First-principles data

crystal & symmetry & case & functional & remark & result \\
\hline
MoBTe3(0001) surface & P-3m1, no. 164 & - & r2SCAN+D4 & - & ionization potential 4.92 eV \\
Ru6PdPt6Au8 intermetallic & C2/m, no. 12 & - & r2SCAN meta-GGA & - & density 17.55 g/cm³; energy above competing phases 47 meV/atom; cohesive energy 4.91 eV/atom; states at Fermi level 0.79 per eV per atom \\
rubidium thallium bismuth selenide (RbTl2BiSe3) & P213, no. 198 & - & r2SCAN+rVV10 & - & density 6.96 g/cm³; energy above competing phases 47 meV/atom; cohesive energy 2.97 eV/atom \\
scandium vanadium carbide (Sc3V6C8) & R-3, no. 148 & (2-1-16) facet & r2SCAN meta-GGA & - & work function 3.80 eV \\
inverse perovskite Ba3GeO(100) surface & Pnma, no. 62 & - & r2SCAN meta-GGA & on (100), C next to Ba, H to O & energy of CH4's fragments side by side in r2SCAN 0.53 eV \\
sulvanite-type copper vanadium selenide & - & - & r2SCAN meta-GGA & - & net moment 0.00 μB per atom \\
radium actinium sulfide (RaAcS2) & I41/amd, no. 141 & (100) facet & r2SCAN meta-GGA & - & surface energy 0.42 J/m² \\
Ga3SeS2 & Cm, no. 8 & non-spin-polarized & r2SCAN meta-GGA & - & volume 23.7 Å³ per atom \\
Sr3Ge2As4 & P-1, no. 2 & - & r2SCAN meta-GGA & - & density 4.75 g/cm³; cohesive energy 3.64 eV/atom \\
barium lead sulfide (BaPbS4) & C2, no. 5 & - & r2SCAN meta-GGA & - & density 4.70 g/cm³; cohesive energy 3.79 eV/atom \\
Ba2SiS4 & P21/m & K on Ba's site & r2SCAN+rVV10, against HSE06's band edges & - & dopant acceptor level above the valence-band top 0.88 eV; defect's deepest level, from the nearer band edge 0.88 eV \\
LT-TiPtGe & - & - & r2SCAN meta-GGA & - & mean surface energy of the equilibrium shape 1.86 J/m²; share of the equilibrium shape on its main form of face 77 %; flatness of the equilibrium shape 1; elongation of the equilibrium shape 1; sphericity of the equilibrium shape 0.92; formation energy of a 5 nm particle -0.707 eV per atom \\
Na2Lu4Si8PN17 & Cm, no. 8 & - & r2SCAN meta-GGA & - & bulk modulus 183 GPa \\
BaAg2GeS4 & I-42m & (211) surface & r2SCAN meta-GGA & - & surface energy 0.48 J/m² \\
dysprosium yttrium fluoride (DyYF6) & P321, no. 150 & - & HSE06 hybrid DFT & 4f levels left out & calculated band gap 10.13 eV \\
orthorhombic Pt3Si & - & - & DFT (PBEsol) & - & volume 14.6 Å³ per atom \\
ruthenium tantalum oxide (RuTaO5) & P21/c, no. 14 & neutral oxygen-site vacancy, oxygen-rich environment & r2SCAN meta-GGA & - & defect formation energy 2.14 eV \\
LiCrTe2 & R-3m & - & r2SCAN+rVV10 & - & bulk modulus 42 GPa \\
TiGa23Al8Sb32 & Cmm2 & - & r2SCAN+rVV10 & - & volume 28.8 Å³ per atom \\
silver zinc indium selenide (AgZnInSe3) & Cm, no. 8 & - & r2SCAN+rVV10 & - & energy of formation -0.59 eV per atom \\
Al2Ti3Se8Br2 & R-3m, no. 166 & - & r2SCAN+rVV10 & - & bulk modulus 26 GPa \\
antifluorite diberyllium carbide(111) surface & - & - & r2SCAN+rVV10 & - & surface energy 1.74 J/m² \\
Mg2TiVRh4 intermetallic & Fd-3m, no. 227 & - & DFT (PBEsol) & - & net moment 0.00 μB per atom \\
strontium zirconium antimonide (SrZrSb) & P4/nmm, no. 129 & - & r2SCAN+rVV10 & - & energy of formation -0.88 eV per atom \\
spinel cadmium dichromium tetraoxide(100) surface & - & - & r2SCAN meta-GGA & may be polar & surface energy 1.59 J/m² \\
AgBi2Te4 & C2/m & - & r2SCAN meta-GGA & - & net moment 0.00 μB per atom \\
potassium lanthanum indium oxide (KLa2InO5) & I4/mcm, no. 140 & (111) facet & r2SCAN meta-GGA & - & surface energy 0.84 J/m² \\
Tc3Co intermetallic & P63/mmc, no. 194 & (0001) facet & RPBE & - & adsorption energy of whole N2 in RPBE -0.46 eV \\
HgGa2Se2 & R-3m & - & r2SCAN+rVV10 & - & density 6.26 g/cm³; energy above competing phases 47 meV/atom; cohesive energy 2.92 eV/atom \\
MnPdTeO6 & P-31c & - & HSE06 hybrid DFT & - & energy of formation -1.01 eV per atom \\
ordered Sn0.75Ge0.25MoO4 & Pm, no. 6 & - & r2SCAN meta-GGA & - & shear modulus 14 GPa; Young's modulus 32 GPa \\
barium hafnium vanadium oxide (BaHf3V8O24) & P-1, no. 2 & - & HSE06 hybrid DFT & - & calculated least direct gap 2.69 eV; density 4.62 g/cm³; energy above competing phases 47 meV/atom \\